Simulation summary

r2SCAN+rVV10 run on Mo2VReTe8 in Imm2, No. 44, +1% biaxial strain in the (010) plane finished: directional harmonic mean hole mass ⟨1/m_h*⟩⁻¹ = 1.535 m0, elastic strain energy = 2.324 meV per atom, mean in-plane normal stress in the tension-positive convention = 1.473 GPa
PET-MAD-S 1.6+D3(BJ) (machine-learned potential) run on C10H24P2O4 in C2/m, No. 12, +2% uniaxial strain along [001] finished: volume per atom = 9 Å^3/atom
DFT-PBEsol run on MoPtAu in Cmmm, on the lattice of MoPdPt finished: incompressibility = 321 GPa
DFT-PBEsol run on MgMnRu4Ga2 in P4/mmm, No. 123, P4/mmm order with 100% unlike pairs finished: lattice parameter a = 4.214 Å, c-axis length = 6.043 Å, ρ = 9.643 g/cm3, mean NN distance = 2.574 Å